SiO<sub>2</sub>(101) surface in the α-cristobalite phase with a silanol number of 4.9 OH/nm² (single silanols), etch step (*O)2SiF2 + SF4(g) → (*O)SiF3 + *OSF3 (SF4 breaking the Si-O back bond; once the site has reacted with 1 HF), simulation box with 1.63 nm² in-plane area; transition-state theory on RPBE//r²SCAN+rVV10 (remark: r2SCAN+rVV10 missed its lab check on barriers); log10 of the rate of crossing the barrier in s⁻¹ (from the gas at 1 Torr, per free site, 25 °C): -31.7; log10 of the rate of crossing the barrier in s⁻¹ (from the gas at 1 Torr, per free site, 250 °C): -18.2; log10 of the rate of crossing the barrier in s⁻¹ (from the gas at 1 Torr, per free site, 600 °C): -10.9
bare Si(001)-2×1 surface, reaction Ge2H6(g) → Ge2H5* + H* (dissociative adsorption) at the two atoms of one dimer (bare Si and bare Si), slab model with a 2.36 nm² lateral cell; transition-state theory on rev-vdW-DF2//r²SCAN+rVV10 (remark: r2SCAN+rVV10 missed its lab check on barriers); log10 of the rate of crossing the barrier in s⁻¹ (from the gas at 1 Torr, per free site, 400 °C): 3.4; log10 of the rate of crossing the barrier in s⁻¹ (from the gas at 1 Torr, per free site, 600 °C): 2.9; log10 of the rate of crossing the barrier in s⁻¹ (from the gas at 1 Torr, per free site, 800 °C): 2.7; log10 of the rate of crossing the barrier in s⁻¹ (from the gas at 1 Torr, per free site, 1000 °C): 2.5; log10 of the rate constant of crossing the barrier in s⁻¹ (from the adsorbed state, 400 °C): 9.9; log10 of the rate constant of crossing the barrier in s⁻¹ (from the adsorbed state, 600 °C): 10.3